Crystal & Space group & System & Method & Remark & Result \\
\hline
indium gallium zinc oxide (InGaZnO$_{4}$) & P2/m & nearest-neighbor Zn$_{Ga}$–W$_{In}$ pair, cation-ordered supercell, global-minimum configuration found per charge state & HSE06 & the supercell may bias an open shell's anisotropy; not checked against measurements & biaxial strain coefficient of the formation energy ((001) plane, tensile strain positive) in charge state +1, Fermi energy at the valence-band maximum 87 meV/%; dE_f/dε (uniaxial stress ∥ [100], tensile ε > 0, q = +1, E$_{F}$ = E$_{VBM}$) 7 meV/% \\
beta-Si3N4 & P63/m & Pd on Si's site, in its lowest form at each charge & HSE06 & the supercell may bias an open shell's anisotropy; not checked against measurements & biaxial strain coefficient of the formation energy ((001) plane, tensile strain positive) in charge state -2, Fermi energy at the valence-band maximum -245 meV/%; dE_f/dε for uniaxial stress ∥ [100] (ε > 0 in tension, q = -2, E$_{F}$ = E$_{VBM}$, min. over orientations) -111 meV/%; maximum strain derivative of the defect formation energy over orientations, uniaxial tension along [100], charge state -2, Fermi level at the VBM -12 meV/% \\
monoclinic hafnium(IV) oxide & - & Ag$_{i}$ center, lowest-energy configuration for each charge state & HSE06 & the supercell may bias an open shell's anisotropy; not checked against measurements & biaxial strain coefficient of the formation energy ((001) plane, tensile strain positive) in charge state +2, Fermi energy at the valence-band maximum -174 meV/%; dE_f/dε (uniaxial stress ∥ [100], tensile ε > 0, q = +2, E$_{F}$ = E$_{VBM}$) -43 meV/% \\
monoclinic zirconium(IV) oxide & - & W$_{Zr}$ center, lowest-energy configuration for each charge state & DD-r²SCAN & the supercell may bias an open shell's anisotropy; not checked against measurements & biaxial strain coefficient of the formation energy ((001) plane, tensile strain positive) in charge state +1, Fermi energy at the valence-band maximum 133 meV/%; dE_f/dε (uniaxial stress ∥ [100], tensile ε > 0, q = +1, E$_{F}$ = E$_{VBM}$) 68 meV/% \\
MgO & Fm-3m & N on O's site next to a vacancy of Mg, in its lowest form at each charge & HSE06 & the supercell may bias an open shell's anisotropy; not checked against measurements & minimum dE_f/dε over defect orientations for biaxial tensile strain in the (001) plane, q = +1, E$_{F}$ at the VBM -144 meV/%; maximum dE_f/dε over defect orientations for biaxial tensile strain in the (001) plane, q = +1, E$_{F}$ at the VBM -56 meV/%; dE_f/dε for uniaxial stress ∥ [110] (ε > 0 in tension, q = +1, E$_{F}$ = E$_{VBM}$, min. over orientations) -69 meV/%; maximum strain derivative of the defect formation energy over orientations, uniaxial tension along [110], charge state +1, Fermi level at the VBM 9 meV/% \\